HSE gives MnSb<sub>2</sub>Ti (P-3m1) (remark: without LO-TO splitting) a highest phonon wavenumber at q = 0 (without LO–TO splitting) of 266 cm⁻¹.

MACE-MPA-0 (machine-learned potential) predicts that CoMnPtSn (F-43m) (remark: without LO-TO splitting) has a highest phonon wavenumber at q = 0 (without LO–TO splitting) of 190 cm⁻¹.

PET-OMAD-S (machine-learned potential) gives ThCr2Si2-type As<sub>2</sub>BaPd<sub>2</sub> (external pressure of 4.5 GPa) (remark: without LO-TO splitting) a highest phonon wavenumber at q = 0 (without LO–TO splitting) of 203 cm⁻¹.

GGA-PBEsol predicts that B<sub>2</sub>Ir<sub>3</sub>Pu (P6/mmm) (+1.6% isotropic strain within the (0001) plane) (remark: without LO-TO splitting) has a highest phonon wavenumber at q = 0 (without LO–TO splitting) of 649 cm⁻¹.

SevenNet-0 (machine-learned potential) gives ZnTiF6 (P-31c) (remark: without LO-TO splitting) a highest phonon wavenumber at q = 0 (without LO–TO splitting) of 686 cm⁻¹.

SevenNet-0 (machine-learned potential) predicts that PdRuSi (P4/nmm) (remark: doubtful: it relaxed to a cell whose proportions differ from the given one's by over 8%; without LO-TO splitting) has a highest phonon wavenumber at q = 0 (without LO–TO splitting) of 351 cm⁻¹.

EAM (force field) gives Ag<sub>3</sub>Ni<sub>2</sub> (I4/mmm) (remark: without LO-TO splitting) a highest phonon wavenumber at q = 0 (without LO–TO splitting) of 235 cm⁻¹.

PET-OMat-S (machine-learned potential) gives TiCo5Pt4 (P4/mmm) (remark: without LO-TO splitting) a highest phonon wavenumber at q = 0 (without LO–TO splitting) of 213 cm⁻¹.

GGA-PBEsol gives Pt<sub>3</sub>Sb<sub>4</sub>Sr<sub>2</sub>Zn (P-4m2) (remark: without LO-TO splitting) a highest phonon wavenumber at q = 0 (without LO–TO splitting) of 186 cm⁻¹.

optPBE-vdW predicts that CaGa<sub>2</sub>Sb (P4/mmm) (remark: without LO-TO splitting) has a highest phonon wavenumber at q = 0 (without LO–TO splitting) of 189 cm⁻¹.

MACE-MPA-0 (machine-learned potential) gives MgSn5S6 (C2/m) (remark: without LO-TO splitting) a highest phonon wavenumber at q = 0 (without LO–TO splitting) of 248 cm⁻¹.

MACE-MPA-0 (machine-learned potential) gives Co<sub>3</sub>Ge<sub>2</sub>Se<sub>2</sub> (R-3m) (remark: without LO-TO splitting) a highest phonon wavenumber at q = 0 (without LO–TO splitting) of 311 cm⁻¹.

MACE-MPA-0 (machine-learned potential) predicts that Al<sub>3</sub>Cu<sub>4</sub> (I4/mmm) (remark: without LO-TO splitting) has a highest phonon wavenumber at q = 0 (without LO–TO splitting) of 331 cm⁻¹.

SevenNet-l3i5 (machine-learned potential) gives Au<sub>2</sub>Cu<sub>3</sub> (R-3m) (remark: without LO-TO splitting) a highest phonon wavenumber at q = 0 (without LO–TO splitting) of 237 cm⁻¹.

EAM (force field) predicts that Ag<sub>4</sub>Ni<sub>5</sub> (I4/m) (remark: without LO-TO splitting) has a highest phonon wavenumber at q = 0 (without LO–TO splitting) of 230 cm⁻¹.

MEAM (force field) predicts that Pt5Cu (Amm2) (remark: without LO-TO splitting) has a highest phonon wavenumber at q = 0 (without LO–TO splitting) of 181 cm⁻¹.

MACE-MPA-0 (machine-learned potential) gives Sb8O8Te3S (P4/mmm) (remark: without LO-TO splitting) a highest phonon wavenumber at q = 0 (without LO–TO splitting) of 417 cm⁻¹.

rev-vdW-DF2 gives BrITeZr (R3m) (remark: without LO-TO splitting) a highest phonon wavenumber at q = 0 (without LO–TO splitting) of 244 cm⁻¹.

PET-OMat-S (machine-learned potential) gives CdCu<sub>2</sub>Nd<sub>2</sub> (Immm) (remark: without LO-TO splitting) a highest phonon wavenumber at q = 0 (without LO–TO splitting) of 173 cm⁻¹.

rVV10 gives C<sub>28</sub>H<sub>24</sub>N<sub>2</sub>O<sub>4</sub>S<sub>4</sub> (P-1) (external pressure of 1.5 GPa) (remark: doubtful: the cell isn't fully relaxed; without LO-TO splitting) a highest phonon wavenumber at q = 0 (without LO–TO splitting) of 3167 cm⁻¹.

PET-OMAD-S+D3(BJ) (machine-learned potential) predicts that ordered Mg<sub>0.4</sub>Zn<sub>0.6</sub>Se<sub>0.2</sub>S<sub>0.2</sub>Te<sub>0.6</sub> (C222<sub>1</sub>) (remark: without LO-TO splitting) has a highest phonon wavenumber at q = 0 (without LO–TO splitting) of 329 cm⁻¹.

PET-MAD-S 1.6+D3(BJ) (machine-learned potential) predicts that Cl<sub>5</sub>HSi<sub>2</sub> (P2<sub>1</sub>/c) (remark: without LO-TO splitting) has a highest phonon wavenumber at q = 0 (without LO–TO splitting) of 2302 cm⁻¹.

Stillinger-Weber (force field) gives Cd<sub>5</sub>Se<sub>7</sub>Zn<sub>2</sub> (R3m) (remark: without LO-TO splitting) a highest phonon wavenumber at q = 0 (without LO–TO splitting) of 312 cm⁻¹.

GGA-PBEsol gives Au<sub>2</sub>Sc<sub>3</sub>Zn (P4/mmm) (remark: without LO-TO splitting) a highest phonon wavenumber at q = 0 (without LO–TO splitting) of 235 cm⁻¹.